Simulation summary

Crystal, Symmetry, Method, Field gradient Vzz (Rh) [×10²¹ V/m²], Field gradient's asymmetry (Rh), Field gradient Vzz (Hf) [×10²¹ V/m²], Field gradient's asymmetry (Hf), Quadrupole coupling size (Hf) [MHz], Highest NQR line (Hf) [MHz]
Rh₂HfGe, "I4/mmm, tetragonal", r2SCAN meta-GGA, -2.77, 0.00, -9.47, 0.00, 772, 165